Crystal & Space group & Method & Volume [Å^3/atom] \\
\hline
Ti$_2$PdNiZn$_2$In$_2$ & No. 115 & LDA & 14.8 \\
HfRuIrTl intermetallic & No. 216 & PET-OMAD-S (machine-learned potential) & 16.8 \\